Computed values

| Compound | Case | Functional | Remark | Internuclear separation at closest approach for E = 1 eV [angstrom] | Internuclear separation at closest approach for E = 3 eV [angstrom] | Internuclear separation at closest approach for E = 10 eV [angstrom] | Internuclear separation at closest approach for E = 30 eV [angstrom] | Internuclear separation at closest approach for E = 100 eV [angstrom] | Internuclear separation at closest approach for E = 300 eV [angstrom] |
|---|---|---|---|---|---|---|---|---|---|
| pair of neutral Be and Mg atoms in vacuum | b = 0 trajectory on the lowest electronic state found, as a function of relative translational energy | scalar-relativistic LDA | not checked against measurements | 2.017 | 1.705 | 1.257 | 0.874 | 0.601 | 0.403 |